Computed values

1. AlB3Sb4 (space group R3m): PET-MAD-S 1.6 (machine-learned potential) (remark: without LO-TO splitting) maximum zone-center phonon frequency (no LO-TO splitting) 588 cm-1
2. intermetallic TiTa4Mo (space group C2/m), under uniaxial strain of -1.5% in the [100] direction: EAM (force field) (remark: without LO-TO splitting) maximum zone-center phonon frequency (no LO-TO splitting) 242 cm-1
3. WNi4 (space group I4/m), -1.2% uniaxial strain along [110]: DFT-r2SCAN (remark: without LO-TO splitting) maximum zone-center phonon frequency (no LO-TO splitting) 274 cm-1
4. ordered Ba0.5Ca0.5WO4 (space group I-4m2): DFT-PBEsol (remark: without LO-TO splitting) maximum zone-center phonon frequency (no LO-TO splitting) 967 cm-1
5. Cd2Si2PSbAs2 (space group C2), -1% uniaxial strain along [010]: DFT-PBEsol (remark: without LO-TO splitting) maximum zone-center phonon frequency (no LO-TO splitting) 446 cm-1
6. intermetallic ScPd2Zn3 (space group P6/mmm): HSEsol (remark: without LO-TO splitting) maximum zone-center phonon frequency (no LO-TO splitting) 294 cm-1
7. intermetallic Nb3TiRh2 (space group P4mm), with the lattice vectors of Hf3TiRh2: DFT-r2SCAN (remark: without LO-TO splitting) maximum zone-center phonon frequency (no LO-TO splitting) 219 cm-1
8. ordered AlSBr0.25Cl0.25I0.5 (space group P1): rVV10 (remark: without LO-TO splitting) maximum zone-center phonon frequency (no LO-TO splitting) 519 cm-1
9. intermetallic Nb3Cu2 (space group I4/mmm): DFT-r2SCAN (remark: without LO-TO splitting) maximum zone-center phonon frequency (no LO-TO splitting) 251 cm-1
10. intermetallic TiRh2Al3 (space group P4/mmm), ε_biax = +0.75% in the (001) plane: HISS (remark: without LO-TO splitting) maximum zone-center phonon frequency (no LO-TO splitting) 408 cm-1
11. A15 Nb3Pt (space group Pm-3n): DFT-r2SCAN (remark: without LO-TO splitting) maximum zone-center phonon frequency (no LO-TO splitting) 258 cm-1
12. CuZn2Si (copper zinc silicide) (space group Pmm2): DFT-PBEsol (remark: without LO-TO splitting) maximum zone-center phonon frequency (no LO-TO splitting) 228 cm-1
13. orthorhombic germanium monosulfide (space group Pnma), under uniaxial strain of +1.6% in the [001] direction, other dimensions fixed: r2SCAN+rVV10 (remark: without LO-TO splitting) maximum zone-center phonon frequency (no LO-TO splitting) 340 cm-1
14. GaAlNAs (space group R3m): DFT-r2SCAN (remark: without LO-TO splitting) maximum zone-center phonon frequency (no LO-TO splitting) 681 cm-1
15. bismuth oxytelluride (space group I4/mmm): DFT-r2SCAN (remark: without LO-TO splitting) maximum zone-center phonon frequency (no LO-TO splitting) 392 cm-1
16. V2IrC (space group R3m): DFT-PBEsol (remark: without LO-TO splitting) maximum zone-center phonon frequency (no LO-TO splitting) 756 cm-1